Crystal, Space group, Case, Method, Remark, Result
V2AgCu, "P4mm, no. 99", -, DFT-r2SCAN, -, resistivity ρ at 300 K 62 μΩ·cm
MgZnTe2, "Pmc21, no. 26", "biaxial ε_∥ = +2.4%, (100) plane", DFT-PBEsol, -, atomic volume 31 A^3/atom
Ag2CdGeS4, "I-42m, no. 121", +2% axial strain along [100] at fixed cross-section, DFT-PBEsol, without LO-TO splitting, maximum zone-center phonon frequency (no LO-TO splitting) 353 cm⁻¹
ZrCuAuZn, "F-43m, no. 216", -, DFT-PBEsol, -, electronic density of states near the Fermi level (within about 0.2 eV) 0.364 states/eV per atom; average Fermi velocity 5.273 10⁵ m/s; G_Hill 25.76 GPa; Hill-averaged Young's modulus 72.96 GPa; polarization-averaged intraband plasma energy 4.155 eV; directionally averaged resistivity–mean free path product 16.29 10⁻¹⁶ Ω m²